Q: What does HSEsol give for YLuSc₂O₆ [R3] (remark: doubtful: it includes the strain energy of another functional's geometry)?
A: The enthalpy of mixing ΔH_mix from the R3 end members YSc₃O₆ and YLu₃O₆ is 12.81 meV per atom.